Simulation summary

Ge(100)-(2×1):OH,H with one OH and one H per dimer and the OH groups aligned along one side of the row, reaction O-H* + HfCl4 → O-HfCl3* + HCl (first ligand exchange), slab model with a 1.28 nm² lateral cell
functional: HSE06-D3(BJ)//r2SCAN+rVV10
remark: r2SCAN+rVV10 missed its lab check on barriers
energy barrier measured from the adsorbed state: 0.91 eV
TS energy vs. separated reactants: -0.86 eV
reverse barrier from the adsorbed products: 0.08 eV
overall energy barrier including desorption (largest rise from any state to a later one): 0.95 eV

otherwise Cl-covered Si(001)-2×1, reaction Ge2H6(g) → GeH3* + GeH3* (dissociative adsorption) at the two atoms of one dimer (bare Si and bare Si), 2.36 nm² cell
functional: rev-vdW-DF2//r2SCAN+rVV10
remark: r2SCAN+rVV10 missed its lab check on barriers; a lower path may exist
energy barrier measured from the adsorbed state: 0.87 eV
TS energy vs. separated reactants: 0.08 eV
reverse reaction barrier: 2.53 eV